Calculated properties

formula & functional & remark & E$_{diss}$ at 0 K [eV] \\
\hline
the gas-phase dissociation SiCl3(NiPr2)⁻ → SiCl3⁻ + NiPr2 & ωB97M-V//ωB97X-D3(BJ) & not checked against measurements & 1.28 \\